| Crystal | Space group | Case | Method | Remark | Result |
|---|---|---|---|---|---|
| NiAs-type NiTe | P63/mmc | -3% uniaxial strain along [0001], other dimensions held | PET-OMat-S (machine-learned potential) | - | lowest zone-center optical phonon frequency (negative if imaginary) 100.8 cm^-1 |
| B2 ZrRh | - | - | revTPSS | - | near-Fermi-level density of states (DOS, window half-width ≈ 0.2 eV) 0.963 states/eV per atom; mean magnitude of the group velocity on the Fermi surface 5.451 10⁵ m/s |
| MgSc2GeO6 | P2_1/c, No. 14 | - | PBEsol | - | ΔHf -2.89 eV atom⁻¹ |
| HfW2S3Se3 | - | sheet, +1% biaxial strain in its plane | SevenNet-0 (machine-learned potential) | - | strain energy Es 2.444 meV per atom; mean normal membrane stress (tension positive) 1.178 N/m |
| ZrSi2NbN4 | Cmmm, No. 65 | - | PBE | - | near-Fermi-level density of states (DOS, window half-width ≈ 0.2 eV) 0.381 states/eV per atom |
| Fe2CoNi | P-6m2, No. 187 | (11-20) plane strained biaxially by +1% | MEAM (force field) | - | V/N 11.6 Å³ per atom |
| PbTiO3 (PTO) | R3m, No. 160 | - | PBE | - | calculated band-gap energy 2.40 eV |
| Cd3SnS2Te2 | P4/mmm | - | r2SCAN | - | V/N 25.5 Å³ per atom |
| ScBiAl2O6 | R3, No. 146 | uniaxially strained by -1.6% along [0001] | PBE | - | V/N 10.6 Å³ per atom |
| Ba2ZrPbO6 | P4/mmm, No. 123 | same cell size and shape as Ba2TiPbO6 | HSEsol | - | calculated Eg^dir 2.502 eV |
| A15 Mo3Pt | - | - | PBEsol | - | ΔHf -0.12 eV atom⁻¹ |
| Mg3B2Se6 | Pnnm, No. 58 | - | PBE | - | volumetric mass density 3.907 g/cm3; average nearest-neighbor distance 2.176 Å; a 5.980 Å; b-axis length 7.201 Å; cell parameter along the c axis 11.22 Å; mean first-shell distance at the Se site 1.980 Å |
| L21 TiCo2Sn | - | - | PBEsol | doubtful | near-Fermi-level density of states (DOS, window half-width ≈ 0.2 eV) 0.352 states/eV per atom |
| Zr4Co7Ge6 | Im-3m | - | PBEsol | - | near-Fermi-level density of states (DOS, window half-width ≈ 0.4 eV) 0.496 states/eV per atom |
| Mg6ZnO7 | R-3m, No. 166 | uniaxially strained by +1.6% along [0001] | PBE | - | hole conductivity effective mass (directional harmonic mean) 1.524 m_e; strain energy Es 2.260 meV per atom; uniaxial stress (+ tensile, − compressive) 4.929 GPa |
| Cs2PbCdBr6 | Pmm2, No. 25 | - | r²SCAN+rVV10 | doubtful | calculated Eg^dir 2.312 eV |
| W2MoPd3Si3 | I4mm | - | PET-MAD-S 1.6 (machine-learned potential) | doubtful: it relaxed to a cell whose proportions differ from the given one's by over 8% | elastic modulus C44 111.7 GPa; ν_VRH 0.348; polycrystalline longitudinal elastic wave velocity vl 5.260 km s⁻¹; transverse elastic wave velocity in the polycrystal 2.541 km s⁻¹; Debye temperature (elastic) 350.9 K |
| RhCo | P3m1, No. 156 | - | MACE-MPA-0 (machine-learned potential) | - | bulk modulus B 231 GPa |
| ilmenite-type MnGeO3 | R-3 | -3.6% uniaxial strain along [0001] | HSE06 | - | net magnetization 0.00 μB/atom |
| SnSi4C5 | P3m1 | +0.8% biaxial strain in the (0001) plane | PET-OMAD-S (machine-learned potential) | without LO-TO splitting | maximum zone-center phonon frequency (no LO-TO splitting) 889 cm^-1 |
| ReAg | Cmmm | - | AM05 | - | near-Fermi-level density of states (DOS, window half-width ≈ 0.2 eV) 0.766 states/eV per atom; mean magnitude of the group velocity on the Fermi surface 5.698 10⁵ m/s |
| MoSTe | R3m, No. 160 | - | PBE+D3(BJ) | - | calculated band-gap energy 0.35 eV |
| CsSb4F13 | I-4, No. 82 | - | HSE06@PBE | - | calculated band-gap energy 5.91 eV |
| InGa2PBi2 | I-4m2 | - | PBEsol | - | near-Fermi-level density of states (DOS, window half-width ≈ 0.2 eV) 0.150 states/eV per atom |